Computed values

BEEF-vdW gives Ti₃Ru₃IrRh₂Al₃ [Imm2, no. 44] an enthalpy of mixing ΔH_mix from the F4̄3m end members TiRuRhAl and TiRuIrAl of 0.529 meV/atom.